At the r2SCAN meta-GGA level, tetragonal Ta6W5Pb2 (space group No. 139) shows a formation energy of 0.03 eV/atom.

At the HSE06 hybrid DFT level, monoclinic Hg36O35(O3) (space group No. 5) shows a formation energy of -0.25 eV/atom.

According to r2SCAN meta-GGA, trigonal Cu4S3 (space group No. 164) (without spin polarization) has a formation energy of -0.25 eV/atom.

According to r2SCAN meta-GGA, cubic V3Cr3C (space group No. 227) has a formation energy of -0.09 eV/atom.

According to r²SCAN+rVV10, orthorhombic Pd2Ag4Sn (space group No. 65) has a formation energy of -0.19 eV/atom.

According to r2SCAN meta-GGA, cubic SrLaAlGeO6 (space group No. 216) has a formation energy of -3.04 eV/atom.

According to r2SCAN meta-GGA, tetragonal K2NaNbF6 (space group No. 87) has a formation energy of -3.07 eV/atom.

According to r2SCAN meta-GGA, trigonal Ba3Sr4Ge13 (space group No. 143) has a formation energy of -0.56 eV/atom.